{"formula": "C38H40Cl6N6O2S2", "sg": "P-1", "case": "at 0.5 GPa", "xc": "rVV10", "remark": "without LO-TO splitting", "top optical phonon [cm-1]": 3117}
{"formula": "HfPo", "sg": "P63/mmc, #194", "xc": "HISS", "remark": "without LO-TO splitting", "top optical phonon [cm-1]": 144}
{"formula": "SbGa4PAs4", "sg": "R3m", "xc": "PET-MAD-S 1.6 (machine-learned potential)", "remark": "without LO-TO splitting", "top optical phonon [cm-1]": 336}
{"formula": "Ni2Si", "sg": "Fm-3m", "case": "on the lattice of Pd2Si", "xc": "PET-OMat-S (machine-learned potential)", "remark": "without LO-TO splitting", "top optical phonon [cm-1]": 248}
{"formula": "LaAgS", "sg": "P4/nmm", "xc": "MACE-MPA-0 (machine-learned potential)", "remark": "without LO-TO splitting", "top optical phonon [cm-1]": 245}
{"formula": "Ga2Al5As2Sb5", "sg": "R3m, #160", "xc": "PET-OMat-S (machine-learned potential)", "remark": "without LO-TO splitting", "top optical phonon [cm-1]": 349}
{"formula": "BaBiCuS3", "sg": "Cmcm, #63", "xc": "MACE-MPA-0 (machine-learned potential)", "remark": "without LO-TO splitting", "top optical phonon [cm-1]": 291}
{"formula": "MnAlB", "sg": "C2/m", "xc": "hybrid DFT (HSE06)", "remark": "without LO-TO splitting", "top optical phonon [cm-1]": 977}
{"formula": "VSi4", "sg": "Im-3m, #229", "xc": "MACE-MPA-0 (machine-learned potential)", "remark": "without LO-TO splitting", "top optical phonon [cm-1]": 435}
{"formula": "Ir2B3", "sg": "P63/mmc, #194", "xc": "DFT-PBEsol", "remark": "without LO-TO splitting", "top optical phonon [cm-1]": 671}
{"formula": "LiVRuSi", "sg": "F-43m", "xc": "PET-OMat-S (machine-learned potential)", "remark": "without LO-TO splitting", "top optical phonon [cm-1]": 489}
{"formula": "TaCoIr", "sg": "P63/mmc", "xc": "hybrid DFT (HSE06)", "remark": "without LO-TO splitting", "top optical phonon [cm-1]": 246}